r²SCAN+rVV10 run on α-cristobalite SiO2(101) with 4.9 single silanols per nm², band of the Si-O stretch of OH bonded to Si (mixed with the bend of OH bonded to Si; motion of the slab's own bonds; the lower in wavenumber of 2 such; 2 modes per cell) at the reacting site before the step B-O-H* + HfCl4 → B-O-HfCl3* + HCl (earlier: BCl3 binds at O-H and loses Cl as HCl, then H2O replaces the grafted group's Cl with OH, releasing HCl (twice)), 1.6 nm² cell finished: avg. bond length (stretching bonds) = 1.626 angstrom, Cartesian IFC between the bonded atoms in the bond direction = 27.1 eV/Å², fraction of the band's vibrational character from the assigned motion = 46 %
DD-PBE0 on HSE06 geometries run on orthorhombic HfO2 (Pca2_1, #29), (F_O + Al_Hf) complex, charge +1, spin 1/2, on the O site with 3 Hf at a mean 2.10 Å, about C1 symmetry, nucleus: Hf with 7 O at 2.01 to 2.55 Å, 2.55 Å from the atom with the most spin (remark: a lower, rearranged state exists; the electron may be partly the host's own) finished: spin density integrated over the atom's Voronoi cell = -0.001 electrons